{"formula": "AcHgIO₆", "sg": "P312, No. 149", "xc": "r2SCAN", "effective mass of electrons [m_0]": 0.45}
{"formula": "Ca₂MnSb₂", "sg": "Cmc2₁, No. 36", "xc": "r²SCAN+rVV10", "mean Bader basin volume V_Bader of Ca [Å^3]": 15.4, "mean Bader basin volume V_Bader of Mn [Å^3]": 17.5, "mean Bader basin volume V_Bader of Sb [Å^3]": 47.5}